DFT results

DFT (r2SCAN) predicts that Ca2 Ga1 Mn1 O5 (No. 46) has a formation energy of -2.66 eV atom⁻¹.
HSE06+D3 predicts that Ba3 F48 Ge1 P8 (No. 5) has a formation energy of -2.94 eV atom⁻¹.
rev-vdW-DF2 gives FrRbS (Pnma) a formation energy of -1.08 eV atom⁻¹.
DFT (r2SCAN) gives W2O5 (tungsten pentoxide) (No. 2) a formation energy of -2.21 eV atom⁻¹. In experiments on W2O5 (phase not stated), the formation enthalpy is -1410 kJ/mol (298 K).
r2SCAN+rVV10 predicts that KAg2VO4 (C2/c) has a formation energy of -1.64 eV atom⁻¹.
r2SCAN+rVV10 predicts that Ba2 Nb1 Si2 (No. 72) has a formation energy of -0.36 eV atom⁻¹.
r2SCAN+rVV10 gives Hf1 S3 Sn1 (No. 62) a formation energy of -1.30 eV atom⁻¹.
r2SCAN+rVV10 gives Ga1 Ge1 N3 Zn1 (No. 9) a formation energy of -0.49 eV atom⁻¹.
DFT (r2SCAN) predicts that O4 Rh1 Ta1 (No. 109) has a formation energy of -2.18 eV atom⁻¹.
r2SCAN+rVV10 gives Bi12 Se19 (No. 166) a formation energy of -0.39 eV atom⁻¹.
DFT (r2SCAN) predicts that Ge1 Pt1 Y1 (No. 62) has a formation energy of -1.23 eV atom⁻¹.
DFT (r2SCAN) predicts that TlTaN2 (Pbca) (no spin) has a formation energy of -0.69 eV atom⁻¹.
DFT (r2SCAN) gives B2 Ba2 O6 Zn1 (No. 12) a formation energy of -2.72 eV atom⁻¹.
r2SCAN+rVV10 gives Y3SiTe2 (C2/m) a formation energy of -1.40 eV atom⁻¹.
PBE0 predicts that Al7 Lu8 O24 Y1 (No. 2) (spin-paired calculation) has a formation energy of -3.42 eV atom⁻¹.
DFT (r2SCAN) predicts that Ca6 Co1 Ga1 Ni15 Si3 Y4 (No. 2) has a formation energy of -0.35 eV atom⁻¹.
r2SCAN+rVV10 gives Dy3CdO2(BH4)2Br4F (P3) a formation energy of -1.48 eV atom⁻¹.
DFT-PBEsol predicts that Be15 Ge15 In2 N32 (No. 1) has a formation energy of -0.65 eV atom⁻¹.
DFT (r2SCAN) predicts that Ni1 Pd3 S4 (No. 84) has a formation energy of -0.48 eV atom⁻¹.
hybrid DFT (HSE06) gives Lu2W3O12 (Pbcn) a formation energy of -2.69 eV atom⁻¹.
DFT (r2SCAN) gives Ac2 Mo3 S12 (No. 15) a formation energy of -1.01 eV atom⁻¹.
r2SCAN+rVV10 predicts that H2 K2 Te1 Zn1 (No. 59) has a formation energy of -0.62 eV atom⁻¹.
r2SCAN+rVV10 gives S4 Sc5 Se1 (No. 166) a formation energy of -2.09 eV atom⁻¹.
HSE06+D3 gives Al1 La1 N2 (No. 122) a formation energy of -1.41 eV atom⁻¹.
DFT-PBEsol gives Y3PtC (Cmcm) a formation energy of -0.64 eV atom⁻¹.
DFT (r2SCAN) predicts that Pr4NiSb4 (P-43m) has a formation energy of -1.26 eV atom⁻¹.
DFT (r2SCAN) predicts that In1 Ru2 Y2 (No. 127) has a formation energy of -0.40 eV atom⁻¹.
DFT (r2SCAN) predicts that O1 Sb2 Sr4 (No. 62) has a formation energy of -1.75 eV atom⁻¹.
DFT (r2SCAN) predicts that AlVO4 (aluminum vanadate) (No. 2) has a formation energy of -2.86 eV atom⁻¹.
DFT (r2SCAN) gives Cu3Au-type ScIr3 a formation energy of -0.66 eV atom⁻¹.
DFT (r2SCAN) gives orthorhombic bismuth metasilicate (No. 36) a formation energy of -1.99 eV atom⁻¹.
DFT (r2SCAN) predicts that N10 Pb2 S3 Sc14 (No. 187) has a formation energy of -1.94 eV atom⁻¹.